DFT results

[a learned potential, on a structure that the potential relaxed and DFT didn't] Pt4InSn in Amm2: MLIP-relaxed volume (no DFT relaxation) = 16.37 Å³/atom, ΔEf with both energy and relaxation from an ML potential instead of DFT = -0.404 eV/atom, machine-learned force field energy above the hull of competing phases (MLFF-optimised geometry, not optimised by DFT) = 76 meV atom⁻¹
[a learned potential, on a structure that the potential relaxed and DFT didn't] Ni3Be2ZnGe in Cmcm: MLIP-relaxed volume (no DFT relaxation) = 10.80 Å³/atom, ΔEf with both energy and relaxation from an ML potential instead of DFT = -0.315 eV/atom, machine-learned force field energy above the hull of competing phases (MLFF-optimised geometry, not optimised by DFT) = 56 meV atom⁻¹